DFT results

With r2SCAN meta-GGA, we obtain for ZnAl2SnSb4 (space group I-42m) a net magnetization of 0.00 μ_B/atom.
Calculations on Mo2O5F2 (space group Cm) with r2SCAN+rVV10 yield a net magnetization of 0.00 μ_B/atom.
With r2SCAN0, we obtain for Cs2PbF6 (space group P-3m1) a net magnetization of 0.00 μ_B/atom.
Calculations on Ge2Te3 (space group P-3m1) with optB86b-vdW yield a net magnetization of 0.00 μ_B/atom.
With r2SCAN+rVV10, we obtain for NaHg2GaPo4 (space group I-42m) a net magnetization of 0.00 μ_B/atom.
Calculations on Zr3B3N (space group P-3m1) with r2SCAN meta-GGA (remark: the magnetic order is undecided) yield a net magnetization of 0.05 μ_B/atom.
With r2SCAN meta-GGA, we obtain for NiCu7 (space group Fm-3m) a net magnetization of 0.00 μ_B/atom.
With r2SCAN+rVV10, we obtain for K2NaAgAl4S8 (space group P21/c) a net magnetization of 0.00 μ_B/atom.
Calculations on PbHfSe3 (space group Pnma) with r2SCAN+rVV10 yield a net magnetization of 0.00 μ_B/atom.
With r2SCAN+U+rVV10, we obtain for V2OF9 (space group P-1) a net magnetization of 0.00 μ_B/atom.
Calculations on TaW2TcS8 (space group Cmcm) with HSE06+D3 yield a net magnetization of 0.00 μ_B/atom.
Calculations on KMgHF2 (space group P2/m) with r2SCAN+rVV10 yield a net magnetization of 0.00 μ_B/atom.
Calculations on Mn3GeO8 (space group Cmmm) with HSE06 hybrid DFT yield a net magnetization of 0.00 μ_B/atom.
With r2SCAN+U, we obtain for CuReO4 (copper(I) perrhenate) (space group P3_121) a net magnetization of 0.00 μ_B/atom.
Calculations on AgCuHgGeSe4 (space group I-4) with r2SCAN+rVV10 yield a net magnetization of 0.00 μ_B/atom.
Calculations on BaGeO(TeO3)2 (space group Ama2) with r2SCAN+rVV10 yield a net magnetization of 0.00 μ_B/atom.